Computed values

r²SCAN run on AuAl [Pnma], face: (0 1 1), rich: Au finished: surface energy γ of the energetically favored (011) termination at the gold-rich limit = 0.96 J/m^2, (011) work function (most stable termination, Au-rich limit) = 4.35 eV